Computed values

r2SCAN+D3(BJ) run on BiIn3Se6 in #11, hafnium replacing bismuth (Hf_Bi), 1 in every 4 substituted finished: lattice parameter a = 11.04 Å, unit-cell parameter b = 4.057 Å, c lattice constant = 13.12 Å, mean dopant–neighbour distance over the 7 closest atoms = 2.774 Å, per-atom volume change ΔV/V0 = 0.128 %
DFT (PBEsol) run on Ta2WMoP4 in P-6m2, (11-20) surface, 4.9 Å film finished: surface energy per unit area = 2.5 J/m2